DFT results

Formula	System	Theory	Remark	Result
a-Zr₂Al₂O₇	reaction Zr-O + HF → Zr-F + H-O of one molecule with one Zr-O bond, at one 2.28 Å bond picked as typical, with the attacked Zr bonded to 8 O, and the leaving O to 2 Al and 2 Zr at angles of 99°, 102° and 135° to the bond, in the product	r²SCAN+rVV10	a learned potential made the glass; other bonds change too; the molecule falls apart with no barrier; the attacked bond doesn't fully break	distance from the attacked Zr to the leaving O 2.61 Å; distance from the attacked Zr to the molecule's F 2.04 Å; distance from the molecule's F to the transferred H 3.11 Å; distance from the leaving O to the transferred H 1.01 Å
a-ZrO₂	reaction Zr-O + NH3 → Zr-NH2 + H-O of one molecule with one Zr-O bond, in the reaction product formed at one typical 2.02 Å bond, where the attacked Zr had 7 O ligands and the departing O bound 3 Zr at 107° and 145° to that bond	r²SCAN+rVV10	a learned potential made the glass; other bonds change too; the attacked bond doesn't fully break	distance from the attacked Zr to the leaving O 2.05 Å; distance from the attacked Zr to the molecule's N 2.25 Å; distance from the molecule's N to the transferred H 3.53 Å; distance from the leaving O to the transferred H 0.97 Å